We ran DFT (PBE) on Cr2CN (P-6m2, no. 187) (-3% uniaxial strain along [0001]) and found that its density of states within about 0.2 eV of the Fermi level is 0.483 states/eV per atom, its energy relative to the unstrained cell is 18.04 meV/atom and its uniaxial stress, positive in tension is -23.14 GPa.

When InAuLi2 (F-43m, no. 216) is calculated with DFT (PBEsol), the density of states within about 0.2 eV of the Fermi level is 0.302 states/eV per atom, the mean Fermi velocity is 10.64 10⁵ m/s, the Drude plasma energy (mean over directions) is 7.471 eV and the resistivity times mean free path, ρλ (mean over directions) is 9.710 10⁻¹⁶ Ω m².

When Pb2SbTaO6 (P4/mmm, no. 123) (on the lattice of Ba2SbTaO6) is calculated with SCAN, the density of states within about 0.2 eV of the Fermi level is 0.177 states/eV per atom.

We ran r²SCAN+D3(BJ) on Mo3Nb2 (C2/m, no. 12) (+2% uniaxial strain along [100], other dimensions held) and found that its density of states within about 0.2 eV of the Fermi level is 0.539 states/eV per atom.

When Al2Ta3HfC2 (P3m1, no. 156) is calculated with DFT (PBE), the density of states within about 0.2 eV of the Fermi level is 0.333 states/eV per atom.

We ran DFT (LDA) on TaScLi2 (Pmm2, no. 25) (+1.5% uniaxial strain along [100]) (remark: doubtful: the average over energy may be far from the value at the Fermi level itself, and can even change the other way) and found that its density of states within about 0.2 eV of the Fermi level is 0.740 states/eV per atom.

When MoSiC2 (P63mc) (at 5 GPa) is calculated with DFT (r2SCAN), the density of states within about 0.2 eV of the Fermi level is 0.399 states/eV per atom.

When Sc5Lu3Se (P-62m, no. 189) (on the lattice of Lu3Sc5Te) is calculated with revPBE, the density of states within about 0.2 eV of the Fermi level is 1.249 states/eV per atom.

When MnCoSn2 (Fm-3m) (-2.4% biaxial strain in the (111) plane) is calculated with DFT (LDA) (remark: not the ground state), the density of states within about 0.2 eV of the Fermi level is 0.949 states/eV per atom, the mean Fermi velocity is 1.952 10⁵ m/s and the largest spin moment on one atom is 0.000 μB.

We ran DFT (r2SCAN) on Al2CoNb (I-4m2, no. 119) and found that its density of states within about 0.2 eV of the Fermi level is 0.693 states/eV per atom and its mean Fermi velocity is 2.875 10⁵ m/s.

We ran DFT (LDA) on ordered Si0.5Ge0.25Sn0.25 (P-6m2, no. 187) and found that its density of states within about 0.2 eV of the Fermi level is 0.133 states/eV per atom.

We ran DFT (PBE) on VN (vanadium mononitride) (P6_3/mmc, no. 194) (on the lattice of MoN) and found that its density of states within about 0.2 eV of the Fermi level is 0.465 states/eV per atom and its mean Fermi velocity is 2.645 10⁵ m/s.

We ran DFT (PBEsol) on TiP-type zirconium monoarsenide and found that its density of states within about 0.2 eV of the Fermi level is 0.302 states/eV per atom, its shear modulus (Hill average) is 70.25 GPa, its Young's modulus (Hill average) is 178.5 GPa, its elastic constant C11 is 185.3 GPa, its elastic constant C12 is 91.34 GPa and its elastic constant C13 is 100.9 GPa.

We ran DFT (PBE) on CrHf2N3 (P-3m1, no. 164) (+3% biaxial strain in the (0001) plane) and found that its density of states within about 0.2 eV of the Fermi level is 0.363 states/eV per atom, its largest spin moment on one atom is 1.785 μB, its energy relative to the unstrained cell is 27.57 meV/atom and its mean in-plane stress, positive in tension is 13.17 GPa.

When Ni3Si (trinickel silicide) (Pm-3m, no. 221) (at 10 GPa) is calculated with DFT (PBEsol) (remark: doubtful), the density of states within about 0.2 eV of the Fermi level is 0.430 states/eV per atom.

When Ga4NiFeLa2 (Amm2, no. 38) (+3.6% biaxial strain in the (001) plane, other dimensions held) is calculated with DFT (PBE), the density of states within about 0.2 eV of the Fermi level is 0.753 states/eV per atom, the spin polarisation near the Fermi level is -3.14 %, the largest spin moment on one atom is 2.176 μB, the energy relative to the unstrained cell is 24.60 meV/atom and the mean in-plane stress, positive in tension is 5.202 GPa.

When AuPd3 (Pm-3m) (on the lattice of AuAg3) is calculated with revPBE, the density of states within about 0.2 eV of the Fermi level is 1.404 states/eV per atom.

We ran DFT (PBEsol) on MgSc (Pm-3m, no. 221) (on the lattice of ScAg) and found that its density of states within about 0.2 eV of the Fermi level is 1.170 states/eV per atom and its mean Fermi velocity is 3.139 10⁵ m/s.

When B20 NiSi (P213) is calculated with AM05, the density of states within about 0.2 eV of the Fermi level is 0.329 states/eV per atom.

When Pb2HgS2Te (I4mm) is calculated with LAK, the density of states within about 0.2 eV of the Fermi level is 0.298 states/eV per atom.

We ran DFT (r2SCAN) on Co3Pd2Ge2Si3 (Cmmm) and found that its density of states within about 0.2 eV of the Fermi level is 0.497 states/eV per atom.

When HfSi (hafnium monosilicide) (Cmmm, no. 65) (on the lattice of TiSi) is calculated with DFT (PBEsol), the density of states within about 0.2 eV of the Fermi level is 0.309 states/eV per atom and the mean Fermi velocity is 7.156 10⁵ m/s.

When beta-molybdenum monoboride (Cmcm, no. 63) is calculated with DFT (r2SCAN), the density of states within about 0.2 eV of the Fermi level is 0.423 states/eV per atom and the mean Fermi velocity is 6.077 10⁵ m/s.

We ran DFT (PBE) on PbPdCo2O4 (P2/m) (remark: doubtful) and found that its density of states within about 0.2 eV of the Fermi level is 0.362 states/eV per atom.

When In4Pt (Im-3m, no. 229) is calculated with DFT (PBEsol) (remark: doubtful), the density of states within about 0.2 eV of the Fermi level is 0.541 states/eV per atom.

When Cu6VZr (Pmm2, no. 25) is calculated with DFT (PBE), the density of states within about 0.2 eV of the Fermi level is 0.577 states/eV per atom.

When ordered Zr0.5Ti0.5N (R-3m, no. 166) is calculated with WC, the density of states within about 0.2 eV of the Fermi level is 0.398 states/eV per atom and the mean Fermi velocity is 6.757 10⁵ m/s.

When VTiHf2N4 (Cmmm, no. 65) is calculated with DFT (PBEsol), the density of states within about 0.2 eV of the Fermi level is 0.423 states/eV per atom, the spin polarisation near the Fermi level is -7.20 % and the largest spin moment on one atom is 1.086 μB.

We ran DFT (PBEsol) on an atomically thin sheet of WNbTe3S and found that its density of states within about 0.2 eV of the Fermi level is 0.877 states/eV per atom.

When ordered Sn0.5Si1.5GeC (Pm, no. 6) (+1.6% biaxial strain in the (010) plane, other dimensions held) is calculated with DFT (PBEsol), the density of states within about 0.2 eV of the Fermi level is 0.076 states/eV per atom, the energy relative to the unstrained cell is 7.347 meV/atom and the mean in-plane stress, positive in tension is 4.378 GPa.

When NbTiSi2 (Fm-3m, no. 225) is calculated with r²SCAN+rVV10, the density of states within about 0.2 eV of the Fermi level is 0.947 states/eV per atom and the mean Fermi velocity is 3.679 10⁵ m/s.

When ordered W0.25Mo0.75 (Cmmm, no. 65) (-4.5% uniaxial strain along [010]) is calculated with DFT (PBEsol), the density of states within about 0.2 eV of the Fermi level is 0.612 states/eV per atom, the mean Fermi velocity is 7.273 10⁵ m/s and the uniaxial stress, positive in tension is -15.24 GPa.